Simulation summary

1. Na2TiTeO6 in Fm-3m: mBEEF strong optical absorption onset E_onset at 10 μm⁻¹ 3.550 eV, reflectance (589 nm) 14.35 %, real part of the complex refractive index at 589 nm 2.220, Im(ñ) at 589 nm 0.000, real part of the complex refractive index at 193 nm 1.609, Im(ñ) at 193 nm 0.754
2. PdRh2Ga3 in P4/mmm: PET-OMat-S (machine-learned potential) K0 157 GPa
3. Ca2Zn3Se3TeS in Cm: PET-OMat-S (machine-learned potential) lowest zone-center optical phonon frequency (negative if imaginary) 41.51 cm-1
4. Ca2Rh3Ni in R-3m: MGGAC N(E) within ~0.2 eV of EF 0.748 states/eV per atom
5. HfPt2Cu in I4/mmm: TM formation energy from the elements -0.85 eV/atom
6. Ba2Ag5YSe5S in Cm: r2SCAN average distance from the Y site to its 6 nearest neighbors 2.884 Å
7. ordered ZrTiGe0.5Si0.5 in P4mm, +1% isotropic strain within the (001) plane: PET-OMat-S (machine-learned potential) total energy per atom referenced to zero strain 2.590 meV/atom, mean in-plane stress (negative in compression) 2.327 GPa
8. Mg2Y2ZnAu3 in I4mm: PET-MAD-S 1.6 (machine-learned potential) (remark: without LO-TO splitting) highest phonon wavenumber at q = 0 (without LO–TO splitting) 235 cm-1
9. ordered Cd0.5Zn0.5S0.75Se0.25 in Amm2: HSE06 calculated Eg 2.11 eV
10. L12 Ag3In, uniaxially strained by +1% along [111]: HISS (remark: doubtful: the k-mesh, or the interpolation on it, may be too coarse) total energy per atom referenced to zero strain 0.774 meV/atom, uniaxial stress (tension positive) 1.315 GPa
11. ordered HgSe0.75S0.25 in Amm2, uniaxially strained by -3% along [010]: PBEsol (remark: without LO-TO splitting) highest phonon wavenumber at q = 0 (without LO–TO splitting) 239 cm-1
12. ZnAgCu in P3m1: r2SCAN atomic volume 14.3 Å3/atom